Simulation summary

With r²SCAN, we obtain for monoclinic Ca₂LaCo₄Ga₂ (C2/m, no. 12) a heat of formation of -0.16 eV per atom. With r²SCAN, we obtain for cubic MoCr₄Al (F4̄3m, no. 216) a heat of formation of 0.13 eV per atom. Calculations on Y2CuGa3 (Fmmm) with r²SCAN yield a heat of formation of -0.68 eV per atom. Calculations on tetragonal LiSc₂SnO (P4/mmm, no. 123) with r²SCAN yield a heat of formation of -1.69 eV per atom. Calculations on cubic LiTaF₆ (Fm3̄m, no. 225) with r²SCAN yield a heat of formation of -3.49 eV per atom. Calculations on orthorhombic Ca₄Cu₃Zn (Pmm2, no. 25) with r²SCAN yield a heat of formation of -0.14 eV per atom. Calculations on BaEuAg2P2 (P-3m1) with r²SCAN yield a heat of formation of -0.89 eV per atom. Calculations on trigonal LiMnScCl₆ (P3̄1c, no. 163) with r²SCAN+U yield a heat of formation of -2.06 eV per atom. With r²SCAN, we obtain for monoclinic PbMgSi₂O₆ (C2/c, no. 15) a heat of formation of -2.71 eV per atom. With r²SCAN, we obtain for orthorhombic BaAgAl₂ (Cmcm, no. 63) a heat of formation of -0.28 eV per atom. With r²SCAN, we obtain for tetragonal CaSnSi₄O₁₀ (P4/ncc, no. 130) a heat of formation of -2.84 eV per atom. Calculations on orthorhombic Zr₂TiIr₃ (Imma, no. 74) with r²SCAN yield a heat of formation of -0.92 eV per atom. Calculations on tetragonal La₂ScIn₃ (P4/mmm, no. 123) with r²SCAN yield a heat of formation of -0.60 eV per atom. With r²SCAN, we obtain for LaPuO2Te (I4mm) a heat of formation of -3.10 eV per atom. With r²SCAN, we obtain for tetragonal YRh₅InAs₂ (P4/mmm, no. 123) a heat of formation of -0.69 eV per atom. Calculations on TiGaAl2 (P4/mmm) with r²SCAN yield a heat of formation of -0.39 eV per atom.